Simulation summary

hydroxylated monoclinic HfO2(-111), with 2.3 terminal OH and 2.3 bridging OH per nm², C atom (in C8H11O2Si; bonded to 3 H and O; one of 2 alike) of the adsorbed product of the step O-H* + SiPh(OMe)3 → O-SiPh(OMe)2* + MeOH, coverage 0.76 per nm² by r²SCAN ΔSCF on r²SCAN+rVV10 geometries (remark: its lab check passed, but had no case like this; the product may have lower forms) => core-level C 1s binding energy (from the vacuum level of the adsorbate-free surface, calibrated to one measured line) 291.00 eV
amorphous InGaZnO$_4$, Ga atom (neighbours O at 1.86, 1.92, 1.94 and 1.96 Å; H at 1.65 Å; nearest metal Zn at 2.81 Å; 1.65 Å from the defect) at interstitial H (charge -1; as H on metal; nearest metals Ga at 1.7 Å, Zn at 1.7 Å, Zn at 2.8 Å, Ga at 3.1 Å and Zn at 3.2 Å) by LAK on r²SCAN geometries (remark: such values missed their lab check; a learned potential made the glass; usually not the lowest form at this charge) => quadrupole coupling C_Q of ⁷¹Ga 6.7 MHz, field-gradient asymmetry η 0.40
the reaction Ti(CH3NCH2)* → Ti* + CH3NCH2* on Si-terminated C54-TiSi2(111) by optB88-vdW//rev-vdW-DF2 (remark: the same calculation in rev-vdW-DF2 missed its lab check; the saddle has no imaginary mode on a rigid slab; an earlier saddle may be higher) => activation barrier from the adsorbed reactant 0.86 eV
an adlayer of PF3 on Ni/Si-terminated NiSi(010) (axes b < a < c), 1.16 nm² cell by rev-vdW-DF2 (remark: not checked against measurements; the surface itself rearranges) => mean adsorption energy per adsorbate (negative if bound) (4.3 per nm²) -1.00 eV, mean adsorption energy per adsorbate (negative if bound) (5.2 per nm²) -0.94 eV
Al on Si's site with added H near the interface of nitrided SiO2 on the polar faces of 4H-SiC, 3.1 Å into the 4H-SiC from interface 1, the Si face, (0001), of 4H-SiC against nitrided SiO2 by HSE (remark: one site in one model; shallow levels aren't counted) => stable charge across the gap of 4H-SiC 0.00 e
pristine W(110), surface W atom (bonded to 10 W, and to I of the adsorbate; level with the adsorbate-free surface's top heavy atom; one of 3 alike) beside reacted EtI (split into C2H5 (on W) and I (on W)), surface coverage 0.88 nm⁻² by r²SCAN ΔSCF on r²SCAN+rVV10 geometries (remark: its lab check passed, but had no case like this; other products may be lower) => core-level W 4f7/2 binding energy (from the Fermi level, calibrated to one measured line) 31.17 eV, core-level W 4f7/2 binding-energy shift (relative to the substrate's own line) -0.22 eV, initial-state part of the W 4f7/2 shift (relative to the substrate's own line) -0.02 eV, final-state (screening) part of the W 4f7/2 shift (relative to the substrate's own line) -0.20 eV
Au (Fm-3m), W on Au's site by r²SCAN (remark: the same calculation in PBEsol missed its lab check) => isotropic principal value of the elastic dipole (positive if it expands the crystal) -0.7 eV
reaction Mo(N(CH3)2)4* → Mo(N(CH3)2)3* + N(CH3)2* on Mo(110) precovered with 11.4 O per nm², 1.75 nm² of surface per periodic cell by RPBE//rev-vdW-DF2 (remark: the layer has a lower arrangement that the search missed; the saddle has no imaginary mode on a rigid slab; the layer rearranges into a higher form than its reference, and a lower one may exist; getting through the layer probably has a higher barrier) => energy of the transition state relative to the gas-phase reactant 1.77 eV
F-terminated amorphous Al$_2$O$_3$ (7.2 F nm⁻²), surface Al atom (bonded to F and 4 O, and to N of the adsorbate; 1.6 Å below the adsorbate-free surface's top heavy atom) beside intact adsorbed trisilylamine, surface coverage 0.90 nm⁻² by PBEsol ΔSCF on r²SCAN+rVV10 geometries (remark: its lab check passed, but had no case like this; one small patch, and a learned potential made the glass; the surface is metastable, as it has a lower form; its calibration, in a metal, may not carry over) => core-level Al 2p3/2 binding energy (from the vacuum level of the adsorbate-free surface, calibrated to one measured line) 81.41 eV
cubic BAs (F-43m), S on As's site by HSE => distance from the S atom to its nearest neighbour, B (charge 0) 1.95 Å, displacement of the S atom from the lattice site (charge 0) 0.15 Å
gas-phase dissociative ionization e⁻ + TaEtCl3 → TaEtCl2 + Cl⁺ + 2 e⁻ by ωB97M-V//ωB97X-D3(BJ) (remark: not checked against measurements; a ground state's spin is unsure) => thermochemical threshold energy at 0 K 17.68 eV
Al (Fm-3m), Mn_Al-N_i pair, supercell size: 108 sites by r²SCAN => Mn-N distance (in the most stable configuration found) 4.33 Å
Ge (Fd-3m), ordered alloy formed by replacing 1 out of every 16 Ge atoms with Mg, charge-neutral Ge$_{15}$Mg cell with F-43m symmetry, sheared on the (111) plane in the [11-2] direction, remaining stresses relaxed to zero by r²SCAN => volume change (at 21% shear strain) -0.9 %, volume change (at 24.5% shear strain) -1.4 %, volume change (at 25.8% shear strain) -1.5 %, volume change (at 28% shear strain) -2.0 %, volume change (at 31.5% shear strain) -2.9 %
non-crystalline SiO$_2$ with 4.1 surface OH groups per square nanometer, reaction [C2H3O2]* + MoO2Cl2 → Cl* + [C2H3O2]MoO2Cl at a full inhibitor layer of acetic acid (bound by AcOH + OH* → C2H3O2* + H2O; 3.4 per nm²), at a gas pressure of 10 Pa, in a 1.45 nm² simulation cell by transition-state theory on r²SCAN+rVV10 (remark: not checked against measurements; a higher saddle may lie on the way; an unconfirmed saddle; one patch of a glass that a learned potential made; the by-product is still bonded; the slab has a lower form; with estimated vibrations) => log10 of the net rate per site in s⁻¹, ignoring competing reactions (250 °C) -7.9, log10 of the net rate per site in s⁻¹, ignoring competing reactions (400 °C) -6.4, log10 of the net rate per site in s⁻¹, ignoring competing reactions (550 °C) -5.3
amorphous In-Zn oxide (In:Zn = 1:3), In atom (bonded to 5 O; 3.69 Å from the defect) at an O vacancy (charge 0; the missing O was bonded to 1 In and 3 Zn; nearest metals Zn at 1.7 Å, In at 1.9 Å, Zn at 2.1 Å, Zn at 2.4 Å and Zn at 3.2 Å) by LAK on r²SCAN geometries (remark: such values missed their lab check, which had only other elements; a learned potential made the glass; it may ionize in a larger cell) => quadrupole coupling C_Q of ¹¹⁵In 171 MHz
Si(111) slab bearing a single chemisorbed OH on every top-layer atom, band of the O-H stretch of OH bonded to Si (9 modes per cell), cell covering 1.2 square nanometres by rev-vdW-DF2 (remark: an idealized termination) => harmonic wavenumber (intensity-weighted mean) 3633 cm-1
two-atom system of uncharged Cr and Co in free space, lowest electronic state found, head-on collision, vs. center-of-mass energy by scalar-relativistic ωB97M-V (remark: not checked against measurements) => distance of closest approach (at 1000 eV) 0.512 Å, distance of closest approach (at 3000 eV) 0.3547 Å
RuAl (Pm-3m), vacancy-mediated migration of Pt, on the Al sublattice, in a pair with one Al vacancy by r²SCAN (remark: not checked against measurements; a lower, disordered structure isn't counted; a structure wasn't relaxed in its final electronic state; the vacancy wasn't relaxed in its final electronic state) => solute-vacancy binding energy (positive if they attract) 0.57 eV
Al(CH3CH(CH2)CH3)I2 adsorbed on Al/Sc-terminated Al3Sc(111) by rev-vdW-DF2 (remark: this method missed its lab check; some starts fell apart, so it may be short-lived) => adsorption energy (negative if bound) -2.45 eV, formation energy (against Al(s), CH4(g), HI(g) and H2(g)) -1.85 eV
Ta at the Σ11 (113) symmetric tilt boundary about [1-10] in fcc Ir, substitutional solute on the Ir site, 2.72 atoms nm⁻² by PBEsol+SOC + Landauer transport (remark: the same calculation in r2SCAN missed its lab check on pure metals' clean boundaries; may not be converged) => specific resistance added to the clean boundary's 0.154 fΩ m², specific resistance 0.482 fΩ m², mean electron reflection probability 48.3 %, Landauer conductance per area 1.001 ×10¹⁵ S/m²
hexafluorobutadiene adsorbed on bare Ni(111), adsorbed without dissociation, 1.20/nm² by r²SCAN+rVV10 => net Bader charge on the adsorbate -1.02 e, work function change on adsorption 0.90 eV, magnitude of the adsorbate's Hirshfeld spin moment 0.10 μB
4H-SiC, H-vacancy pair (H$_\text{i}$–V$_\text{C}$), 4H polytype, charge 0, spin 1/2, on the quasi-cubic site of C, about Cs symmetry, nucleus: Si with 4 C at 1.88 to 1.90 Å, 3.14 Å from the atom with the most spin by PBEsol on HSE06 geometries => net spin on the atom (in its Voronoi cell) 0.007 electrons
beta-Si3N4 (P63/m), C on N's site next to interstitial H, charge -1, spin 1/2, on the N site with 3 Si at a mean 1.74 Å, about Cs symmetry, nucleus: N with 3 Si at 1.71 to 1.74 Å, 1.74 Å from the atom with the most spin, mean of 2 alike, the lower in isotropic coupling's size of 2 such by PBEsol on HSE06 geometries (remark: this charge is never the stable one) => isotropic ¹⁴N hyperfine coupling a 12.0 MHz, axial ¹⁴N hyperfine coupling b (A∥ = a + 2b) 0.93 MHz, quadrupole coupling eQVzz/h of ¹⁴N -2.18 MHz, net spin on the atom (in its Voronoi cell) 0.039 electrons
gaseous Al(C2H5)2(MeCp) by PBE0-D3(BJ) => shortest Al-C distance (centre to ligand) 1.980 Å, longest Al-C distance (centre to ligand) 2.331 Å, intrinsic atomic orbital charge on the central Al 1.12 e, Bader charge on the central Al 2.31 e
CoAl (Pm-3m), unsupported 1.4-nm-thick nanosheet with (110) faces, made, 7 ML, T = 300 K, I ∥ [001] by GGA-PBEsol (remark: not checked against measurements) => ballistic conductance per width (Fermi level shifted by -0.2 eV) 13.1 G₀/nm, ballistic conductance per width (Fermi level shifted by -0.1 eV) 12.6 G₀/nm, ballistic conductance per width (Fermi level shifted by +0.1 eV) 11.2 G₀/nm, ballistic conductance per width (Fermi level shifted by +0.2 eV) 11.4 G₀/nm
a-SiCN:H with 39 at.% H (modeled as Si$_{36}$N$_{22}$C$_{28}$H$_{54}$), reaction Si-CH3 + CH3OH → Si-OCH3 + CH4 of one molecule with one Si-CH3 bond, minimum over the sampled bonds of this type by PBE0-D3(BJ) on r²SCAN+rVV10 geometries (remark: the same calculation in r2SCAN+rVV10 missed its lab check on reaction energies; the glass is a bond-switching model) => reaction energy (from the free gas and the empty glass, with the by-product removed to the gas, negative if favourable) -1.43 eV
layered hexagonal AlN alloyed with Gd (16.7% of the cation sublattice), flat layers imposed, epitaxially strained to the (0001) plane of the wurtzite phase at -3% biaxial strain, single Al$_{40}$Gd$_8$N$_{48}$ SQS by DFT-LDA (remark: the same calculation in HSE06 missed its lab check; 4f levels left out) => calculated band gap (counting any defect levels) 1.6 eV
amorphous SiO$_2$ containing one OH for every six silicon atoms (simulated as Si$_{36}$O$_{75}$H$_6$), reaction Si-O + HF → Si-F + H-O of one molecule with one Si-O bond, site selected for a low-lying product state, Si–O distance 1.62 Å, first shell of 4 O for the attacked Si and 2 Si for the leaving O, Si–O–Si = 138° by PBE0-D3(BJ) on r²SCAN+rVV10 geometries (remark: barely checked against measurements; the glass is a bond-switching model; probably about 0.2 eV too low, to judge by coupled cluster on molecules) => transition-state energy (relative to the free gas and the empty glass) 0.92 eV, activation barrier (from the molecule's lowest state beside the bond) 1.39 eV
chlorine-covered silicon (001) 2×1 surface, neutral S atom on Si's site, cell cross-section 2.36 nm² parallel to the surface by rev-vdW-DF2//r²SCAN+rVV10 (remark: r2SCAN+rVV10 missed its lab check; the dopant has lost some of that site's bonds) => segregation energy from the ninth atomic layer to the second atomic layer (negative if favourable) -0.19 eV
Si0.5Ge0.5(100)-(2×1), with one H on each dimer atom, BCl3 adsorbed, 1.22 nm² cell, gas at 10 Pa by transition-state theory on r²SCAN+rVV10 (remark: not checked against measurements; one random arrangement of the alloy) => log10 of the equilibrium fractional coverage by the intact molecule, ignoring reactions (250 °C) -9.3
the gas-phase dissociation NbCl4 → NbCl3 + Cl by r²SCAN-D4//ωB97X-D3(BJ) (remark: not checked against measurements) => bond dissociation energy at 0 K 4.25 eV
ScSi (Cmcm), substitutional Si on the Sc sublattice paired with a single Sc vacancy by RPBE (remark: the same calculation in r2SCAN missed its lab check on diffusion in compounds; its lowest form is 2 × Sc vacancy plus Si interstitial; a lower path may exist) => migration barrier counted from the lowest metastable state on its path (along b) 1.80 eV, saddle-point energy relative to the unreconstructed defect (along b) 1.84 eV, migration barrier (along c) 1.57 eV, activation energy of diffusion, formation plus migration (along c, stoichiometric crystal at 300 °C) 5.96 eV, migration barrier counted from the lowest metastable state on its path (along c) 1.51 eV, saddle-point energy relative to the unreconstructed defect (along c) 1.56 eV